Calculated properties

With DFT-PBEsol, we obtain for Y$_2$ScInN$_4$ in P4mm a m$_h$* (harmonic average over directions) of 0.365 m_0, a G$_{VRH}$ of 88.95 GPa, a Hill Young's modulus E$_H$ of 228.3 GPa, an elastic stiffness c11 of 336.0 GPa and an elastic stiffness c12 of 76.55 GPa.